SnGeO₄ (Pmmm), bismuth substituting for tin (site 2 of 2), 1 of 6 replaced
functional: PBEsol
substitution energy: 3.4 eV